Computed values

Crystal  Space group  Functional  Average DOS within approximately ±0.2 eV of the Fermi level [states/eV per atom]
InRh2Y2  Immm, no. 71  r²SCAN+D3(BJ)  0.573